Calculated properties

At the DFT (PBEsol) level, ordered Si0.5Ge0.5 (space group P-6m2, hexagonal) (-2% uniaxial deformation along [11-20]) shows a lowest optical phonon at the zone centre (negative if imaginary) of 67.39 cm⁻¹.
According to rSCAN, an ultrathin sheet of MoSTe (remark: doubtful) has an electron affinity of 4.3 eV.
According to DFT (PBEsol), B1 cerium antimonide ((001)-plane biaxial strain: +1%) has a theoretical band gap of 0.0 eV. Experiment gives unstrained CeSb (Fm-3m) a band gap of 0 eV (a metal, no gap).
According to DFT (PBEsol), SnMg2GeN4 (space group Pc, monoclinic) (-1% uniaxial deformation along [001]) has a mean electron effective mass of 0.20 m_e.